[DFT-PBEsol] (100) Pb4GeSe5 surface [I4, #79], 9.5 Å film: E_surf = 0.32 J m-2
[vdW-DF2] MoPt3Ni3 [P63/m] (remark: doubtful: it includes the strain energy of another functional's geometry): heat of formation = 0.01 eV/atom
[PET-MAD-S 1.6 (machine-learned potential)] WPd5Cu4 [P4/mmm, #123] (remark: without LO-TO splitting): maximum zone-center phonon frequency (no LO-TO splitting) = 232 cm-1
[DFT-HSE06] RbSnBi [P6_3mc, #186], aluminum at the tin position, 1 in 8: total spin moment ms of the cell = 1 μ_B, maximum site-projected spin moment = 0.094 μ_B
[DFT-r2SCAN] HfTa2NbN4 [P3m1]: density of electronic states g(E) within roughly 0.4 eV on either side of the Fermi level = 0.229 states/eV per atom
[SOGGA] (100) AgInBi surface [Immm, #71], 4.2 Å film (remark: doubtful: it includes the strain energy of another functional's geometry): E_surf = 0.68 J m-2
[PBEsol+DMFT] V2W4CN5 [P3m1], S substituting for N (site 5 of 5), 5% S: max. long-lived d moment (PM state) = 0.116 μ_B, largest instantaneous d-electron local moment = 1.712 μ_B
[DFT-r2SCAN] Y8SbTe4Se3 [R-3m], neutral Se vacancy, 32-atom cell: density of electronic states g(E) within roughly 0.4 eV on either side of the Fermi level = 0.508 states/eV per atom
[SevenNet-0 (machine-learned potential)] Ge5Si11 [Cm], P substituting for Si (site 11 of 11), 1 in 22: ΔE_sub = -0.07 eV
[DFT-PBEsol] (010) CsAu2P surface [Cmcm, #63], 14.4 Å film: computed minimum vertical band gap = 0.984 eV
[optB88-vdW] Sn2Pt3SSe9 [P3m1, #156], neutral selenium antisite on the platinum site (site 1 of 3), 45-atom cell, from the pure elements (remark: doubtful: it includes the strain energy of another functional's geometry): defect formation energy = 1.79 eV
[rMS-RPBEl] CaPd12Sn3 [P4/mmm, #123], gold at the palladium position (site 2 of 5), 4.17% Au: density of electronic states g(E) within roughly 0.4 eV on either side of the Fermi level = 0.485 states/eV per atom